Mg2S5Zn3 (space group No. 5) by DFT-r2SCAN → volume 21 Å³/atom
MgP2Sn (space group No. 33) by DFT-r2SCAN → volume 25 Å³/atom
AlLiPd2 (space group No. 225) by DFT-r2SCAN → volume 13 Å³/atom
Cs2MgNiH6 (space group I4/mmm) by r²SCAN+rVV10 → volume 14 Å³/atom